| formula | symmetry | system | method | result |
|---|---|---|---|---|
| orthorhombic intermetallic NbW3 | Immm | at 6 GPa | PBEsol | lowest q = 0 optical phonon frequency ν_opt (minus sign if imaginary) 156.7 cm^-1 |
| orthorhombic tantalum hafnium carbide Ta3HfC4 | Pmmm | - | LDA | mean density of states in a window of roughly ±0.2 eV centred on E_F 0.314 states/eV per atom |